First-principles data

With PBEsol on HSE06 geometries, we obtain for a Co dopant on a Hf site in baddeleyite-type hafnium(IV) oxide (charge 0, spin 5/2, about C1 symmetry, nucleus: Co with 6 O at 1.85 to 2.14 Å, part of the defect and with the most spin) (remark: transition-metal guests' couplings missed their lab check; a lower, rearranged state exists; the orbital term is left out, and may be large) an A$_{iso}$(⁵⁹Co) of -108 MHz and a b(⁵⁹Co) (defined by A$_{∥}$ = a + 2b) of 14.4 MHz.